Calculated properties

1. amorphous phase of InGaZnO₄ (270 K/ps quench), Zn atom (bonded to 4 O; 3.94 Å from the defect) at an O vacancy (charge +2; the missing O was bonded to 1 In, 1 Ga and 2 Zn; nearest metals In at 2.2 Å, Ga at 2.4 Å, Zn at 2.4 Å, Zn at 2.5 Å and In at 3.6 Å): HSE06 on r²SCAN geometries (remark: such values missed their lab check; a learned potential made the glass) quadrupole coupling C_Q of ⁶⁷Zn 27.9 MHz